Task: estimate the LDA result for Hf3SnO8 (P-4m2).
Answer: electron effective mass 0.45 m_e

Q: What does LDA give for Mo1 N3 Ti2 (P3̄m1, #164) (lattice parameters set to HfTi₂N₃ values)?
A: The calculated band gap is 0.00 eV.

Task: estimate the PBEsol result for HfB2 (P6/mmm) (on the lattice of AlB2).
Answer: mean distance to the nearest neighbour 1.947 Å and mean distance from the Hf site to its 12 nearest neighbours 2.378 Å

Q: What does PBE give for YIn2AlN4 (Pm) (remark: doubtful: it includes the strain energy of another functional's geometry)?
A: The formation energy is -0.58 eV/atom.

Q: What does PET-OMat-S (machine-learned potential) give for In2GaNAs2 (Imm2) (remark: without LO-TO splitting)?
A: The highest zone-center phonon is 471 cm-1.

Task: estimate the RPBE result for rock-salt lanthanum phosphide (Fm3̄m, #225) (-1.2% isotropic strain within the (001) plane).
Answer: calculated band gap 0.00 eV

Task: estimate the r2SCAN result for Se5 Sr2 Te1 Zr2 (Amm2, #38) (remark: doubtful).
Answer: density of states within about 0.2 eV of the Fermi level 0.108 states/eV per atom

Task: estimate the optB88-vdW result for chromium thiophosphate (CrPS₄) (C2/m, #12) (spins antiparallel between neighbouring (110) planes).
Answer: magnetic moment 0.00 μB/atom